| crystal | case | functional | remark | closest C(ads)–Ru(surf) contact [angstrom] | r_max(C–C), adsorbate-internal bonds [angstrom] |
|---|---|---|---|---|---|
| dmpd adsorbed on Ru(10-15) precovered with 13.3 O per nm² | 1.35 nm² cell, dmpd: 2,4-dimethylpentadienyl | rev-vdW-DF2 | the layer rearranges into a higher form than its reference, and a lower one may exist; the search may have missed a lower arrangement of the layer | 2.24 | 1.50 |